First-principles data

| crystal | symmetry | method | total magnetic moment per atom [μB/atom] |
|---|---|---|---|
| KAlSiS4 | I-4 | DFT-LDA | 0.00 |
| LiLaGe₂ | Pnma, No. 62 | r2SCAN+rVV10 | 0.00 |
| SrAu₅ | P6/mmm, No. 191 | r2SCAN+rVV10 | 0.00 |
| Ce₂OsIr₂Pd | C2/m, No. 12 | GGA-PBE | 0.00 |
| CaHgOBr₂ | P2₁/c, No. 14 | r2SCAN meta-GGA | 0.00 |
| NaBrF₄ | I4/mcm, No. 140 | r2SCAN meta-GGA | 0.00 |
| Pt2CdBi | P-6m2 | r2SCAN meta-GGA | 0.00 |
| ZnMoN2 | P63/mmc | HSE06 hybrid DFT | 0.00 |
| Rb₃Au₃Sb₂ | R-3m, No. 166 | r2SCAN+rVV10 | 0.00 |
| SrAgSn | P6₃/mmc, No. 194 | r2SCAN+rVV10 | 0.15 |
| Th₃OsRhSb₃ | P3m1, No. 156 | r2SCAN meta-GGA | 0.00 |
| K₂PdBr₄ | P4/mmm, No. 123 | r2SCAN meta-GGA | 0.00 |
| CsVN₂ | Fd-3m, No. 227 | r2SCAN meta-GGA | 0.00 |
| LuSc₃Sn₃ | R3c, No. 161 | r2SCAN meta-GGA | 0.00 |
| K₃AsO₄ | Pnma, No. 62 | r2SCAN meta-GGA | 0.00 |
| LiZnSi₂P | R3m, No. 160 | r2SCAN meta-GGA | 0.00 |
| Mg₃TeO₆ | R-3, No. 148 | r2SCAN meta-GGA | 0.00 |
| CsAuIBr2 | I4/mmm | r2SCAN+rVV10 | 0.00 |
| rock-salt GeTe | - | r2SCAN+rVV10 | 0.00 |
| 2H-CdI₂ | - | r2SCAN meta-GGA | 0.00 |
| Pt₅TlP | P4/mmm, No. 123 | r2SCAN meta-GGA | 0.00 |
| NbRhB | Pnma, No. 62 | r2SCAN meta-GGA | 0.00 |
| yellow-phase CsSnI3 | Pnma | r2SCAN+rVV10 | 0.00 |
| La₂AlSiH₃ | Pm, No. 6 | r2SCAN meta-GGA | 0.00 |